Formula & Space group & Case & Theory & Remark & Result \\
\hline
Ag2Mo2O7 & P-1 & F on O's site, site 2i at 0.17 0.05 0.67 & r²SCAN with HSE06 band edges & further charges may be stable & donor level (+1/0) above E_v 2.10 eV; donor level (+1/0) below E_c 0.99 eV \\
CaAg₂SiSe₄ & No. 23 & P_Si defect & r²SCAN+rVV10 with HSE06 band edges & - & transition level (+1/−1) above E_v 0.15 eV; transition level (+1/−1) below E_c 0.65 eV \\
β-GaSe & P63/mmc & Sb on Se's site & r²SCAN+rVV10 with HSE06 band edges & - & acceptor level (0/−1) above E_v 0.25 eV; acceptor level (0/−1) below E_c 1.63 eV \\
c-In₂O₃ & - & W_In-C_O & HSE06 & a level of C_O–W_In may be missing & transition level (+3/+1) above E_v 1.81 eV; transition level (+3/+1) below E_c 0.79 eV \\
TlBiTe₂ (thallium bismuth telluride) & No. 166 & Pb_Bi defect & r²SCAN+rVV10 with HSE06 band edges & - & acceptor level (0/−1) above E_v 0.00 eV; acceptor level (0/−1) below E_c 0.67 eV \\
La₃AgSiSe₇ & No. 173 & V_Ag defect & DD-RSH-CAM & - & donor level (+1/0) above E_v 0.35 eV; donor level (+1/0) below E_c 2.18 eV; acceptor level (0/−1) above E_v 0.66 eV; acceptor level (0/−1) below E_c 1.87 eV \\
RbZnBe₃F₉ (rubidium zinc beryllium fluoride) & No. 188 & O_F defect, Wyckoff site 6k, x = 0.42, y = 0.28, z = 0.25 & HSE06 & - & donor level (+1/0) above E_v 0.98 eV; donor level (+1/0) below E_c 7.82 eV; acceptor level (0/−1) above E_v 4.44 eV; acceptor level (0/−1) below E_c 4.36 eV \\
tungstenite (WS₂) & No. 194 & N_S-Mo_W & HSE06 & - & acceptor level (0/−1) above E_v 0.23 eV; acceptor level (0/−1) below E_c 1.28 eV \\